Calculated properties

## monoclinic ZrHfO₄ in P2₁/m, monoclinic, (010) surface, 5.2 Å film
HSE06@PBE results
E_vac − E_VBM: 6.6 eV

## monoclinic AgBiO₂ in C2/m, monoclinic, (010) surface, 8.8 Å film
HSE06 results
E_vac − E_VBM: 5.2 eV